Crystal  System  Theory  Remark  Result
bare Pd(111)  ordered monolayer of the phosphonic acid C6H7O3P (R-PO(OH)2 → RPO3H* + ½ H2, R = phenyl), 4.36 molecules per nm², 2 per cell  BEEF-vdW on rev-vdW-DF2 geometries  not checked against measurements; r2SCAN+rVV10's magnetism here may be an artefact; without spin, though the layer may be magnetic  ΔE_rxn per molecule (vs uncoated surface + gas, negative if favourable) -0.59 eV
baddeleyite (zirconium oxide)  substitutional Nb on the Zr site paired with substitutional La on the Zr site, charge +1, spin 1/2, about C1 symmetry, nucleus: La with 7 O at 2.31 to 2.43 Å, part of the defect, 4.39 Å from the atom with the most spin  PBEsol on HSE06 geometries  a lower, rearranged state exists  ∫(ρ↑ − ρ↓) dV over the atom's Voronoi cell 0.027 electrons